Simulation summary

Q: What does r2SCAN give for Mg3Ga2 [Immm, #71]?
A: The ε2 at 3 eV excluding the intraband (Drude) term is 9.6 and the ε2 at 5 eV excluding the intraband (Drude) term is 2.3.

Q: What does r2SCAN give for NbFe4Zn [F-43m, #216]?
A: The fractional change in magnetic moment per fractional change in volume is 1.48 and the bulk modulus (K) is 155 GPa.

Task: estimate the r2SCAN result for SrNi2Ge [P63/mmc, #194].
Answer: reflectance dip wavelength 560 nm and R_min at the reflectivity dip 42 %

Q: What does r2SCAN give for Sr2NiCu6Zn [C2/m, #12]?
A: The spectral extent of optical hyperbolicity is 0.00 eV and the ⟨ε2^inter⟩ (800–2500 nm) is 36.

Q: What does r2SCAN give for Y3Sc [P63/mmc]?
A: The E_f is 0.02 eV atom⁻¹.

Q: What does r2SCAN give for ScZr2Co3 [P4/mmm]?
A: The unscreened free-electron (Drude) plasma energy is 4.18 eV, the minimum Drude plasma frequency over polarization directions is 3.74 eV, the lowest plasmon energy is 14.26 eV, the solar absorptance of an opaque sample is 50 %, the luminous transmittance of a 10 nm thick film is 24 % and the spectral extent of optical hyperbolicity is 0.00 eV.

Q: What does r2SCAN shifted to the HSE06 gap give for Sc3SnS6 [R-3, #148]?
A: The calculated absorption edge offset above Eg is 0.25 eV, the direct absorption edge (α = 10 μm⁻¹) is 1.31 eV, the absorption coefficient at 589 nm from direct transitions is 8.8 per μm and the ideal solar cell efficiency for a 0.5 μm thick absorber with direct absorption only is 21.6 %.

Q: What does r2SCAN give for In2Ga9Sn [P4/mmm, #123]?
A: The mass per unit volume is 6.66 g/cm3.

Q: What does r2SCAN give for Nb5W4Rh [P4/mmm, #123]?
A: The average Bader volume per Nb atom is 14.2 Å3, the average Bader volume per W atom is 19.2 Å3 and the average Bader volume per Rh atom is 19.1 Å3.

Task: estimate the r2SCAN result for TaVRh2 [P4/mmm].
Answer: abs(CQ) for V 2.66 MHz, maximum vanadium nuclear quadrupole resonance (NQR) frequency 0.569 MHz, zz component of the Rh electric-field-gradient tensor in its principal axis system 1.52 ×10²¹ V/m² and electric field gradient asymmetry η at the rhodium nucleus 0.04

Task: estimate the r2SCAN result for ScCo8 [I4/mmm, #139].
Answer: scandium site moment -0.34 μB

Task: estimate the r2SCAN+U+rVV10 result for HgCrCl2 [C2/m, #12].
Answer: density of states effective mass of holes 3.3 m_e, NV (300 K) 1.5e+20 per cm³ and energy offset ΔE to the next same-spin valence band 0.17 eV

Q: What does r2SCAN give for garnet Li3Nd3W2O12?
A: The bulk modulus B is 135 GPa.

Q: What does r2SCAN give for Tm2CoGe2 [C2/m, #12]?
A: The intraband plasma frequency is 2.03 eV, the rms band velocity at the Fermi level is 2.54 ×10⁵ m/s, the ρ0λ product is 33.9 ×10⁻¹⁶ Ω m², the min. plasma freq. is 1.51 eV, the maximum plasma frequency is 2.63 eV and the ρλ product along the best axis is 21.7 ×10⁻¹⁶ Ω m².

Q: What does r2SCAN+U give for Mg6FeVO8 [Cmmm]?
A: The elastic tensor component C44 is 126 GPa, the elastic tensor component C55 is 124 GPa and the elastic tensor component C66 is 51.5 GPa.

Task: estimate the r2SCAN+U result for La3Ti4O12 [Amm2, #38].
Answer: occupation n_2p per O atom 4.9 and O 2p-band center vs. EF (occupied states) -5.29 eV

Q: What does r2SCAN give for Mg2CuAg [Fm-3m, #225]?
A: The reflectance dip wavelength is 660 nm and the R_min at the reflectivity dip is 66 %.

Q: What does r2SCAN give for FeNiRh [Imm2]?
A: The magnetic moment per atom is 1.65 μB/atom.

Q: What does r2SCAN give for Zr2Nb2Ru [I4/mmm, #139]?
A: The spectral extent of optical hyperbolicity is 0.00 eV and the ⟨ε2^inter⟩ (800–2500 nm) is 48.

Task: estimate the r2SCAN+rVV10 result for Rb2AuH [Cmcm, #63].
Answer: bulk modulus B 15 GPa

Q: What does r2SCAN+U give for Bi2NiGeO6 [R3, #146]?
A: The occupation n_6s per Bi atom is 1.8, the occupied Bi 6s band center relative to the valence band maximum is -8.36 eV, the occupation n_6p per Bi atom is 1.3, the occupied Bi 6p band center relative to the valence band maximum is -3.70 eV, the occupation n_3d per Ni atom is 8.2 and the occupied Ni 3d band center relative to the valence band maximum is -2.80 eV.

Q: What does r2SCAN give for PdAs4 [P21/c, #14]?
A: The distance between nearest arsenic atoms is 2.46 angstrom and the Pd–As nearest-neighbor distance is 2.55 angstrom.

Q: What does r2SCAN give for NiRu5Ga6 [Immm, #71]?
A: The L* (CIELAB colour) is 72, the a* coordinate in CIELAB color space is -3, the CIE b* is 2 and the chroma C* is 3.

Task: estimate the r2SCAN result for La5CoAg [C2/c, #15].
Answer: occupation n_5d per La atom 2.4, La 5d-band center vs. EF (occupied states) -1.26 eV, occupation n_4f per La atom 0.2, La 4f-band center vs. EF (occupied states) -1.19 eV, occupation n_3d per Co atom 7.9 and Co 3d-band center vs. EF (occupied states) -1.92 eV